Computed values

Q: What does HSE06 give for Al_Si–B_Si in Si-I (charge -1, spin 1/2, about C3v symmetry, nucleus: Si with 4 Si at 2.36 to 2.37 Å, 6.44 Å from the atom with the most spin, mean of 3 alike) (remark: probably depends on the cell's size)?
A: The spin density integrated over the atom's Voronoi cell is 0.011 electrons and the l = 1 component of the spin population in the atom's PAW sphere is 0.005 electrons.